Relaxed structures from a DFT study of these cases:
- an O vacancy with 2 N in place of 2 O beside it near the interface of orthorhombic HfO2(100) on amorphous SiO2
- an O vacancy near the interface of orthorhombic HfO2(100) on amorphous SiO2

They can include metastable forms and reference structures, such as a clean host or a free molecule. Learned potentials proposed many of the starting structures, and made any amorphous part.

A periodic cell (Hf50N2O171Si37), relaxed in r2SCAN:
260
Lattice="11.2608 0 0 0.0512 11.2991 0 0 0 25.829" pbc="T T T"
O 9.653 7.969 0.007
O 11.17 10.217 0.038
O 6.717 1.07 0.136
O 2.891 6.008 0.129
O 4.955 7.631 0.206
O 9.277 1.907 0.32
O 0.362 6.767 0.316
O 7.248 8.844 0.262
O 4.851 4.121 0.42
O 2.456 10.908 0.395
Hf 2.408 1.833 0.951
Hf 9.084 4.117 0.966
Hf 1.11 4.962 0.97
Hf 3.553 9.272 1.065
Hf 11.248 8.569 1.195
Hf 4.619 5.861 1.273
Hf 6.805 10.683 1.257
Hf 10.427 0.6 1.449
Hf 5.881 2.78 1.359
Hf 8.194 7.373 1.396
O 4.226 1.579 1.79
O 8.758 10.695 1.75
O 10.874 3.687 1.86
O 6.56 6.16 1.859
O 1.86 8.409 1.873
O 7.675 3.304 2.43
O 2.019 3.371 2.426
O 5.308 10.045 2.394
O 0.947 1.077 2.482
O 3.183 5.55 2.616
O 8.859 5.576 2.573
O 4.157 7.857 2.631
O 9.883 7.89 2.553
O 6.47 1 2.718
O 10.996 10.178 2.685
O 0.711 6.107 2.945
O 5.284 3.983 3.027
O 7.472 8.617 2.99
O 9.771 1.596 3.137
O 3.01 10.656 3.062
Hf 4.593 0.499 3.609
Hf 0.261 2.821 3.619
Hf 7.029 5.082 3.634
Hf 2.416 7.291 3.599
Hf 9.235 9.646 3.717
Hf 7.92 1.783 4.025
Hf 3.406 4.044 3.989
Hf 10.259 6.269 4.015
Hf 5.624 8.55 3.958
Hf 1.255 10.823 4.004
O 3.457 1.94 4.461
O 10.281 4.194 4.525
O 5.788 6.48 4.459
O 1.228 8.725 4.489
O 8.05 11.027 4.531
O 9.52 8.06 5.041
O 5.027 10.303 5.026
O 0.491 1.278 5.092
O 7.265 3.534 5.051
O 2.728 5.786 5.077
O 1.645 3.531 5.169
O 8.416 5.791 5.19
O 3.916 8.036 5.237
O 6.144 1.27 5.285
O 10.662 10.324 5.272
O 4.638 4.222 5.7
O 0.143 6.48 5.734
O 6.905 8.774 5.681
O 9.11 1.975 5.796
O 2.404 11.008 5.77
Hf 4.537 6.3 6.248
Hf 2.282 1.79 6.273
Hf 9.056 4.047 6.269
Hf 0.079 8.579 6.266
Hf 6.801 10.834 6.281
Hf 5.818 2.84 6.63
Hf 1.355 5.086 6.63
Hf 8.07 7.387 6.567
Hf 3.609 9.611 6.623
Hf 10.325 0.591 6.655
O 4.118 1.659 7.12
O 6.377 6.2 7.09
O 1.917 8.417 7.092
O 10.874 3.911 7.188
O 8.64 10.735 7.163
O 3.118 5.628 7.633
O 9.853 7.906 7.613
O 5.376 10.15 7.641
O 7.61 3.39 7.695
O 0.84 1.116 7.754
O 2.002 3.335 7.775
O 8.724 5.64 7.792
O 11.043 10.15 7.839
O 6.472 1.115 7.931
O 4.258 7.907 7.857
O 7.487 8.477 8.343
O 5.244 3.935 8.362
O 0.747 6.188 8.36
O 3.015 10.695 8.421
O 9.725 1.641 8.5
Hf 2.505 7.34 8.841
Hf 9.21 9.639 8.844
Hf 4.652 0.615 8.949
Hf 0.179 2.833 8.918
Hf 6.889 5.198 8.873
Hf 10.132 6.321 9.138
Hf 7.829 1.921 9.289
Hf 3.422 3.886 9.29
Hf 5.663 8.631 9.283
Hf 1.207 10.84 9.291
O 1.246 8.709 9.613
O 5.621 6.528 9.689
O 3.516 1.961 9.807
O 10.165 4.273 9.778
O 8.211 11.163 9.937
O 2.743 5.774 10.226
O 9.589 8.052 10.183
O 1.494 3.636 10.257
O 7.192 3.705 10.349
O 10.645 10.252 10.342
O 5.086 10.38 10.251
O 8.33 5.97 10.376
O 0.484 1.243 10.543
O 6.134 1.412 10.576
O 3.863 8.103 10.587
O 6.955 8.871 10.957
O 8.947 2.201 11.139
O 4.597 4.246 11.051
O 11.257 6.446 11.054
O 2.166 10.618 11.219
Hf 0.188 8.489 11.33
Hf 8.924 4.273 11.445
Hf 4.423 6.296 11.444
Hf 9.701 0.394 11.482
Hf 1.263 5.005 11.606
Hf 6.619 10.886 11.641
Hf 8.244 7.605 11.857
Hf 5.861 2.979 12.059
O 6.367 6.343 12.133
Hf 1.474 0.9 12.363
O 10.716 3.908 12.405
O 1.764 8.168 12.387
Hf 3.377 9.329 12.352
O 8.336 10.975 12.579
O 9.883 8.741 12.707
O 2.748 5.782 12.8
O 8.798 5.856 12.961
O 3.316 0.68 13.146
O 5.958 1.175 13.057
O 5.201 10.22 13.11
N 11.107 11.193 13.062
N 1.741 3.058 13.157
O 7.455 3.816 13.159
O 4.556 7.569 13.229
O 4.503 3.261 13.502
Si 6.091 7.156 13.565
O 7.276 8.216 13.569
Si 4.756 0.362 13.826
Si 0.285 3.681 13.781
Si 10.357 9.839 13.899
Si 7.831 5.145 14.098
O 0.626 5.286 14.097
Si 3.085 3.294 14.241
O 2.839 9.639 14.267
Si 2.165 5.888 14.356
O 6.486 5.944 14.609
O 0.27 8.992 14.64
O 10.818 2.7 14.796
O 2.959 4.708 15.088
O 9.195 9.881 15.059
O 2.153 7.242 15.187
Si 1.788 8.837 15.159
O 4.826 0.599 15.442
O 2.859 2.208 15.444
O 8.771 5.001 15.403
O 0.419 0.367 15.966
Si 10.996 1.816 16.15
Si 4.121 1.782 16.348
O 9.46 7.472 16.254
O 5.045 3.128 16.466
Si 9.166 9.073 16.48
Si 9.402 5.895 16.621
O 9.485 1.548 16.653
O 1.721 9.444 16.68
O 10.813 5.178 17.006
Si 0.564 10.492 17.116
O 0.544 2.757 17.193
O 7.485 3.159 17.237
O 7.733 9.219 17.299
O 10.39 9.736 17.342
Si 6.008 3.632 17.66
Si 8.665 2.263 17.843
O 3.703 1.39 17.874
Si 11.068 3.932 18.036
O 6.048 5.219 18.024
O 8.587 5.698 17.982
O 0.893 0.002 18.47
O 9.712 3.236 18.624
O 7.986 1.116 18.739
Si 7.047 8.983 18.782
Si 7.283 5.878 18.883
O 5.544 2.843 18.991
O 5.442 9.158 19.134
O 7.236 7.444 19.188
Si 4.276 1.899 19.321
O 0.725 4.4 19.254
O 1.344 6.955 19.667
O 7.824 9.98 19.79
Si 8.428 0.141 19.943
Si 0.343 10.97 19.935
O 10.013 0.055 19.974
O 4.794 0.625 20.143
O 0.515 9.387 20.082
O 7.435 5.111 20.293
Si 1.197 5.482 20.327
O 3.292 2.689 20.362
O 3.084 8.835 20.419
Si 1.563 8.286 20.569
Si 4.703 8.865 20.574
O 2.643 5.124 20.919
O 1.006 0.483 21.117
O 5.087 4.372 21.181
O 7.976 0.823 21.31
O 5.19 7.491 21.29
Si 3.576 3.924 21.413
Si 6.605 4.652 21.6
O 0.185 5.56 21.596
Si 4.728 0.243 21.719
O 5.125 9.975 21.686
O 7.289 3.298 22.142
O 1.089 7.961 22.09
O 3.281 0.465 22.342
Si 7.26 1.714 22.41
Si 1.71 0.685 22.542
O 5.75 1.159 22.576
O 6.535 5.808 22.738
Si 0.464 6.626 22.793
Si 5.479 7.042 22.826
O 3.393 3.682 23.013
O 1.405 2.157 23.145
O 4.107 6.682 23.591
O 10.37 6.749 23.66
O 6.183 8.226 23.708
O 1.256 10.9 23.651
O 8.119 1.483 23.765
O 1.63 6.193 23.81
Si 2.532 2.86 24.121
Si 2.841 6.941 24.606
O 3.325 1.737 24.951
O 2.676 8.47 25.114
Si 5.879 8.674 25.213
Si 1.155 11.063 25.24
Si 7.914 1.934 25.272
Si 10.161 6.423 25.25
O 1.888 3.577 25.486
O 10.652 4.777 25.52
O 7.412 3.427 25.639
O 5.202 10.095 25.605
O 0.593 1.228 25.774
O 8.609 5.879 25.795

A periodic cell (Hf50N2O171Si37, charge -1, net moment 1 μB), relaxed in r2SCAN:
260
Lattice="11.2608 0 0 0.0512 11.2991 0 0 0 25.829" pbc="T T T"
O 9.638 7.966 0.017
O 11.171 10.207 0.024
O 6.709 1.056 0.147
O 2.87 6.006 0.153
O 4.936 7.63 0.217
O 9.27 1.882 0.289
O 0.341 6.755 0.327
O 7.233 8.832 0.269
O 4.847 4.115 0.428
O 2.447 10.909 0.388
Hf 2.404 1.823 0.946
Hf 9.075 4.097 0.955
Hf 1.091 4.945 0.971
Hf 3.542 9.291 1.112
Hf 11.25 8.565 1.193
Hf 4.615 5.859 1.281
Hf 6.81 10.672 1.272
Hf 10.427 0.593 1.438
Hf 5.874 2.768 1.364
Hf 8.191 7.362 1.408
O 8.761 10.679 1.746
O 4.225 1.558 1.782
O 10.869 3.654 1.835
O 6.555 6.152 1.866
O 1.851 8.396 1.89
O 7.679 3.286 2.419
O 2.021 3.362 2.425
O 5.323 10.02 2.414
O 0.955 1.058 2.451
O 3.212 5.532 2.643
O 8.861 5.56 2.562
O 4.153 7.847 2.643
O 9.895 7.873 2.554
O 6.465 0.984 2.731
O 10.995 10.168 2.681
O 0.721 6.069 2.937
O 5.297 3.951 3.037
O 7.483 8.6 2.998
O 3.021 10.632 3.024
O 9.768 1.583 3.117
Hf 4.601 0.475 3.617
Hf 0.267 2.802 3.615
Hf 7.04 5.059 3.64
Hf 2.419 7.268 3.617
Hf 9.247 9.624 3.725
Hf 7.926 1.767 4.03
Hf 3.423 4.022 4.006
Hf 10.267 6.245 4.014
Hf 5.633 8.525 3.971
Hf 1.263 10.8 3.994
O 3.483 1.921 4.454
O 10.288 4.177 4.503
O 5.799 6.457 4.463
O 1.236 8.708 4.493
O 8.066 11.008 4.536
O 0.506 1.246 5.028
O 7.269 3.514 5.048
O 9.523 8.039 5.041
O 5.04 10.283 5.034
O 2.741 5.763 5.092
O 1.663 3.498 5.178
O 8.431 5.767 5.184
O 3.918 8.014 5.234
O 6.163 1.245 5.315
O 10.68 10.295 5.282
O 4.648 4.193 5.716
O 0.174 6.471 5.709
O 6.908 8.749 5.689
O 2.45 10.993 5.727
O 9.126 1.962 5.765
Hf 2.294 1.758 6.273
Hf 9.056 4.024 6.277
Hf 4.562 6.282 6.261
Hf 0.074 8.555 6.279
Hf 6.827 10.809 6.301
Hf 10.315 0.575 6.65
Hf 1.365 5.066 6.628
Hf 8.084 7.359 6.586
Hf 3.637 9.601 6.623
Hf 5.822 2.811 6.665
O 10.889 3.909 7.137
O 6.398 6.151 7.091
O 1.916 8.457 7.115
O 4.117 1.646 7.169
O 8.64 10.713 7.182
O 0.844 1.076 7.611
O 3.149 5.592 7.649
O 9.871 7.864 7.604
O 7.608 3.361 7.702
O 5.404 10.143 7.675
O 1.995 3.327 7.827
O 8.732 5.603 7.786
O 4.282 7.884 7.819
O 10.993 10.129 7.887
O 6.484 1.099 7.979
O 0.772 6.169 8.322
O 7.51 8.47 8.325
O 9.712 1.659 8.432
O 5.24 3.891 8.402
O 3.071 10.682 8.392
Hf 2.52 7.334 8.848
Hf 0.189 2.813 8.898
Hf 6.925 5.133 8.896
Hf 9.201 9.639 8.919
Hf 4.705 0.583 9.001
Hf 10.168 6.283 9.13
Hf 1.244 10.73 9.239
Hf 3.412 3.952 9.299
Hf 5.687 8.622 9.275
Hf 7.878 1.872 9.362
O 5.69 6.525 9.662
O 1.24 8.654 9.654
O 10.188 4.207 9.755
O 3.48 1.926 9.875
O 8.223 11.14 9.97
O 0.511 1.163 10.138
O 9.574 8.021 10.14
O 2.725 5.748 10.207
O 5.144 10.361 10.327
O 1.544 3.471 10.434
O 7.229 3.642 10.396
O 8.366 5.879 10.359
O 3.879 8.104 10.471
O 10.741 10.198 10.519
O 6.137 1.363 10.631
O 7.022 8.9 10.91
O 4.587 4.226 11.043
O 11.242 6.405 10.967
O 2.366 10.865 11.086
O 9.002 2.103 11.206
Hf 4.435 6.328 11.416
Hf 0.165 8.388 11.423
Hf 8.995 4.202 11.499
Hf 10.172 0.507 11.648
Hf 2.147 1.63 11.594
Hf 6.819 10.894 11.657
Hf 1.279 5.084 11.826
Hf 8.213 7.492 11.764
O 6.355 6.31 12.131
Hf 5.838 3.011 12.176
Hf 3.457 9.518 12.191
O 1.879 8.311 12.268
O 10.781 3.873 12.417
N 0.384 1.277 12.741
O 3.822 1.268 12.741
O 9.776 8.449 12.704
O 8.674 10.783 12.683
O 2.945 5.916 12.758
O 8.806 5.823 12.951
N 1.957 3.368 13.072
O 4.623 7.743 13.12
O 5.244 10.405 13.067
O 6.339 1.245 13.178
O 7.473 3.83 13.198
Si 0.36 2.816 13.379
Si 6.097 7.213 13.526
O 7.283 8.257 13.46
O 0.678 5.933 13.612
Si 4.93 0.592 13.731
O 4.645 3.619 13.673
Si 9.857 9.796 13.693
O 2.745 10.064 13.991
Si 7.839 5.176 14.116
Si 2.127 6.259 14.207
Si 3.133 3.675 14.283
O 0.143 9.382 14.302
O 6.512 6.036 14.603
Si 1.675 9.207 14.845
O 11.018 2.922 14.853
O 2.207 7.664 14.959
O 2.809 5.074 15.089
O 8.96 9.746 15.064
O 4.777 0.82 15.344
O 2.859 2.514 15.415
O 8.734 5.037 15.453
O 0.302 0.501 15.928
Si 10.996 1.98 16.143
Si 4.089 1.982 16.291
O 9.516 7.47 16.306
O 1.625 9.646 16.43
O 5.026 3.308 16.514
Si 9.115 9.039 16.507
O 9.438 1.798 16.556
Si 9.396 5.899 16.664
Si 0.479 10.602 17.018
O 10.788 5.18 17.089
O 0.536 2.761 17.315
O 7.453 3.292 17.313
O 10.324 9.819 17.28
O 7.707 9.142 17.372
Si 5.977 3.746 17.734
O 3.669 1.513 17.804
Si 8.642 2.362 17.83
O 8.558 5.771 18.026
Si 11.051 3.945 18.116
O 6.017 5.318 18.163
O 0.857 0.005 18.425
O 7.996 1.125 18.634
O 9.68 3.266 18.702
Si 7.028 8.981 18.855
O 5.522 2.878 19.02
Si 7.3 5.932 18.985
O 5.407 9.104 19.136
Si 4.228 1.947 19.278
O 0.716 4.394 19.334
O 7.288 7.484 19.381
O 1.311 6.963 19.688
O 7.733 10.072 19.816
O 9.981 0.056 19.944
Si 8.402 0.208 19.892
Si 0.313 10.979 19.889
O 4.697 0.626 20.065
O 0.473 9.396 20.06
O 3.272 2.733 20.354
O 7.467 5.111 20.367
Si 1.194 5.499 20.369
O 3.038 8.854 20.422
Si 1.517 8.306 20.571
Si 4.654 8.86 20.573
O 2.653 5.171 20.95
O 0.975 0.482 21.087
O 7.986 0.981 21.227
O 5.09 4.392 21.214
O 5.121 7.497 21.32
Si 3.572 3.949 21.421
Si 4.686 0.264 21.648
O 0.182 5.573 21.636
O 5.097 9.999 21.646
Si 6.6 4.682 21.659
O 1.046 7.994 22.098
O 3.255 0.485 22.307
O 7.265 3.347 22.259
Si 7.237 1.748 22.393
Si 1.681 0.689 22.512
O 5.726 1.181 22.478
O 6.514 5.856 22.776
Si 0.444 6.657 22.816
Si 5.439 7.069 22.852
O 3.374 3.683 23.014
O 1.382 2.159 23.127
O 4.082 6.687 23.629
O 1.249 10.901 23.631
O 10.344 6.767 23.671
O 6.133 8.272 23.714
O 8.063 1.427 23.753
O 1.609 6.229 23.831
Si 2.511 2.851 24.112
Si 2.819 6.957 24.644
O 3.308 1.726 24.933
O 2.651 8.483 25.148
Si 5.854 8.683 25.234
Si 1.153 11.059 25.224
Si 7.897 1.91 25.259
Si 10.142 6.419 25.258
O 1.877 3.57 25.478
O 10.638 4.771 25.508
O 7.405 3.407 25.623
O 5.185 10.102 25.639
O 0.586 1.223 25.753
O 8.595 5.87 25.796

A periodic cell (Hf50N2O171Si37, charge -1, net moment 1 μB), relaxed in r2SCAN:
260
Lattice="11.2608 0 0 0.0512 11.2991 0 0 0 25.829" pbc="T T T"
O 11.153 10.235 0.025
O 6.699 1.091 0.121
O 2.867 6.024 0.157
O 4.926 7.654 0.226
O 9.267 1.917 0.29
O 0.34 6.779 0.313
O 7.232 8.86 0.27
O 4.856 4.162 0.401
O 2.439 10.929 0.385
Hf 2.394 1.856 0.949
Hf 9.066 4.131 0.95
Hf 1.088 4.971 0.958
Hf 3.542 9.313 1.099
Hf 11.246 8.591 1.185
Hf 5.871 2.809 1.34
Hf 4.611 5.882 1.295
Hf 6.8 10.711 1.251
Hf 10.42 0.627 1.436
Hf 8.193 7.396 1.403
O 8.751 10.719 1.734
O 4.218 1.613 1.772
O 10.859 3.7 1.834
O 6.552 6.197 1.86
O 1.849 8.43 1.879
O 0.945 1.108 2.449
O 7.663 3.336 2.403
O 2.011 3.412 2.414
O 5.314 10.066 2.392
O 9.887 7.918 2.549
O 8.854 5.605 2.567
O 6.458 1.035 2.698
O 3.195 5.583 2.652
O 4.144 7.896 2.652
O 10.994 10.207 2.662
O 0.71 6.124 2.94
O 5.28 4.02 3.01
O 7.476 8.633 2.993
O 3.014 10.684 3.014
O 9.761 1.632 3.108
Hf 4.596 0.532 3.601
Hf 0.256 2.862 3.612
Hf 7.027 5.119 3.64
Hf 2.409 7.317 3.619
Hf 9.235 9.677 3.711
Hf 7.913 1.825 4.008
Hf 3.413 4.081 4.014
Hf 10.259 6.298 4.021
Hf 5.631 8.575 3.97
Hf 1.259 10.855 3.979
O 3.465 1.98 4.439
O 10.28 4.233 4.501
O 5.79 6.509 4.466
O 1.239 8.766 4.492
O 8.039 11.068 4.496
O 0.495 1.309 5.024
O 7.257 3.576 5.037
O 9.518 8.098 5.046
O 5.029 10.336 5.01
O 2.725 5.829 5.108
O 1.654 3.566 5.187
O 8.421 5.827 5.198
O 10.667 10.361 5.226
O 6.126 1.316 5.264
O 3.922 8.067 5.252
O 9.104 2.03 5.747
O 4.637 4.266 5.712
O 0.154 6.526 5.726
O 6.901 8.803 5.685
O 2.437 11.06 5.718
Hf 2.285 1.825 6.264
Hf 9.053 4.095 6.285
Hf 4.54 6.344 6.281
Hf 0.06 8.632 6.267
Hf 6.802 10.882 6.271
Hf 10.314 0.64 6.6
Hf 5.837 2.881 6.641
Hf 8.075 7.423 6.6
Hf 3.621 9.659 6.621
Hf 1.354 5.142 6.655
O 10.885 3.966 7.138
O 6.382 6.218 7.106
O 1.904 8.499 7.112
O 8.639 10.769 7.099
O 4.096 1.755 7.16
O 0.83 1.162 7.615
O 9.859 7.954 7.63
O 5.384 10.213 7.634
O 7.611 3.444 7.693
O 3.14 5.66 7.675
O 8.751 5.689 7.824
O 11.009 10.199 7.781
O 6.471 1.182 7.881
O 1.986 3.395 7.851
O 4.243 7.965 7.875
O 7.476 8.496 8.343
O 9.723 1.72 8.394
O 5.251 3.947 8.405
O 0.759 6.251 8.359
O 3.039 10.782 8.359
Hf 4.705 0.649 8.942
Hf 0.172 2.879 8.893
Hf 6.924 5.231 8.904
Hf 2.469 7.449 8.888
Hf 9.161 9.733 8.859
Hf 10.161 6.456 9.202
Hf 1.201 10.854 9.181
Hf 7.886 1.896 9.318
Hf 3.443 4.008 9.292
Hf 5.664 8.668 9.32
O 1.185 8.789 9.639
O 5.633 6.558 9.712
O 10.302 4.364 9.799
O 8.007 11.153 9.755
O 3.458 1.949 9.931
O 0.539 1.291 10.207
O 2.726 5.815 10.213
O 9.55 8.186 10.235
O 5.094 10.436 10.226
O 10.591 10.441 10.278
O 1.581 3.552 10.427
O 7.244 3.731 10.364
O 8.38 5.974 10.381
O 6.113 1.476 10.543
O 3.861 8.175 10.592
O 11.259 6.563 11.047
O 6.931 8.871 10.991
O 9.07 2.214 11.076
O 4.569 4.273 11.074
O 2.184 10.847 11.095
Hf 9.011 4.244 11.444
Hf 4.405 6.382 11.487
Hf 0.093 8.784 11.463
Hf 2.132 1.645 11.605
Hf 1.237 5.149 11.596
Hf 6.736 10.912 11.601
Hf 10.175 0.498 11.73
Hf 8.213 7.537 11.872
Hf 5.937 3.014 12.039
O 6.35 6.263 12.157
O 1.783 8.304 12.296
Hf 3.261 9.586 12.329
O 10.82 3.984 12.428
O 8.475 11.123 12.391
O 2.695 5.912 12.792
O 3.447 0.774 12.947
O 9.856 8.224 12.886
N 11.066 10.424 12.918
O 6.083 1.198 13.031
O 8.794 5.765 12.967
N 1.941 3.232 13.118
O 5.224 10.246 13.071
O 7.533 3.722 13.183
O 4.573 7.517 13.293
O 4.649 3.278 13.542
Si 6.091 7.074 13.607
O 7.263 8.143 13.59
Si 4.832 0.414 13.739
Si 0.437 3.676 13.761
Si 10.328 9.378 13.992
Si 7.866 5.059 14.12
O 0.716 5.259 14.245
Si 3.229 3.386 14.255
O 2.755 9.72 14.277
Si 2.242 5.933 14.392
O 6.522 5.854 14.634
O 10.979 2.616 14.704
O 0.244 8.679 14.874
O 3.157 4.806 15.07
O 9.148 9.646 15.096
O 2.324 7.268 15.244
Si 1.82 8.824 15.214
O 4.83 0.626 15.369
O 2.909 2.288 15.427
O 8.792 4.918 15.445
O 0.41 0.28 15.93
Si 11.063 1.76 16.073
Si 4.146 1.777 16.319
O 9.444 7.354 16.415
O 9.519 1.57 16.519
O 5.095 3.098 16.51
Si 9.157 8.956 16.565
Si 9.412 5.768 16.694
O 1.755 9.453 16.74
O 10.832 5.065 17.06
Si 0.542 10.455 17.121
O 0.599 2.673 17.159
O 7.526 3.068 17.297
O 7.729 9.152 17.374
O 10.375 9.687 17.38
Si 6.056 3.546 17.722
O 3.71 1.357 17.841
Si 8.731 2.146 17.796
Si 11.113 3.801 18.05
O 6.085 5.121 18.133
O 8.622 5.532 18.072
O 0.78 0.037 18.462
O 8.123 0.91 18.624
O 9.781 3.059 18.641
Si 7.054 8.895 18.845
O 5.596 2.708 19.028
Si 7.331 5.786 18.969
O 7.298 7.36 19.238
O 5.444 9.038 19.159
Si 4.274 1.823 19.307
O 0.743 4.272 19.293
O 1.29 6.862 19.65
O 7.778 9.914 19.875
Si 0.34 10.922 19.943
Si 8.436 0.057 19.952
O 0.594 9.345 19.997
O 4.717 0.517 20.127
O 10.051 11.191 20.155
O 3.318 2.651 20.349
Si 1.187 5.396 20.336
O 7.486 5.069 20.406
O 3.095 8.684 20.415
Si 1.555 8.198 20.532
Si 4.701 8.763 20.593
O 2.654 5.088 20.906
O 1.041 0.446 21.095
O 7.929 0.901 21.208
O 5.101 4.356 21.167
O 5.222 7.414 21.327
Si 3.593 3.891 21.396
O 0.196 5.483 21.623
Si 4.698 0.166 21.711
Si 6.595 4.621 21.674
O 5.082 9.895 21.696
O 1.039 7.919 22.047
O 7.233 3.265 22.25
O 3.277 0.422 22.37
Si 7.235 1.67 22.407
Si 1.706 0.667 22.535
O 5.742 1.071 22.549
O 6.502 5.757 22.829
Si 0.447 6.593 22.791
Si 5.47 7.01 22.881
O 3.406 3.661 22.997
O 1.411 2.15 23.117
O 4.082 6.688 23.625
O 10.349 6.744 23.645
O 1.226 10.898 23.643
O 6.175 8.21 23.736
O 8.103 1.403 23.752
O 1.615 6.207 23.822
Si 2.528 2.858 24.108
Si 2.814 6.96 24.637
O 3.318 1.743 24.946
O 2.645 8.489 25.13
Si 7.905 1.932 25.244
Si 10.142 6.438 25.244
Si 5.859 8.685 25.232
Si 1.139 11.078 25.232
O 1.878 3.592 25.461
O 10.635 4.791 25.5
O 7.412 3.433 25.592
O 5.186 10.113 25.603
O 0.581 1.249 25.748
O 8.593 5.898 25.792
O 9.641 7.987 25.825
